tetragonal Ge2VO6 (P4_2/mnm, No. 136), bands: r2scan, kelvin: 600 by r2SCAN+DMFT on the frontier bands at 600 K -> instantaneous m_loc along one axis (DMFT, frontier bands) 1 Bohr magnetons